{"compound": "Ta3VW4", "space_group": "P4/mmm", "system": "(1 1 0) facet, film thickness 6.7 Å", "method": "DFT-PBEsol", "surface energy [J/m2]": 3.2}
{"compound": "VCo4Ga3", "space_group": "I4/mmm", "system": "(1 0 0) facet, film thickness 6.0 Å", "method": "DFT-PBEsol", "electronic density of states near the Fermi level (within about 0.2 eV) [states/eV per atom]": 0.702, "largest local magnetic moment (spin contribution) [μB]": 0.000}
{"compound": "BaTaSe3", "space_group": "P63/mmc", "system": "Sr incorporated on the Ba sublattice, 1 in every 6 substituted", "method": "AM05", "remark": "doubtful: it includes the strain energy of another functional's geometry", "substitution energy E_sub [eV]": 0.6}
{"compound": "La2YSb2", "space_group": "P4/mbm", "method": "DFT-PBEsol", "bulk elastic modulus [GPa]": 62}
{"compound": "Ba2GeAs2", "space_group": "P21/c", "system": "Sb incorporated on the Ge sublattice, 1 in every 8 substituted", "method": "DFT-r2SCAN", "theoretical largest spacing between adjacent energy levels near the Fermi level [eV]": 0.367, "theoretical energy gap between occupied and unoccupied states [eV]": 0.000}
{"compound": "SnTe5", "system": "(100)-oriented film, thickness of about 11 Å, with substitution of the outermost Te by Se", "method": "HSEsol+SOC", "work function [eV]": 5.8}
{"compound": "Tl2MnSnCl6", "space_group": "R-3", "method": "HSE12", "remark": "not the ground state", "magnetization M [μB/atom]": 0.5}
{"compound": "rutile germanium(IV) oxide", "system": "Au incorporated on the Ge sublattice, 1 in every 16 substituted", "method": "DFT-r2SCAN", "net spin magnetization integrated over the cell [μB]": 1, "largest local magnetic moment (spin contribution) [μB]": 0.445}